PBE run on iron palladium (R-3m, rhombohedral), (11-20) surface plane, 8.1 Å thin film finished: mean distance to the closest neighbouring atom = 2.567 Å, distance between the top and bottom atomic planes of the slab = 6.839 Å, shortest interatomic distance = 2.447 Å
PBEsol+D3(BJ) run on In2GaAsSb2 (Pmn21, orthorhombic), Sn at the As position, 1 in every 4 substituted (remark: doubtful: it includes the strain energy of another functional's geometry) finished: energy of substitution = 1.01 eV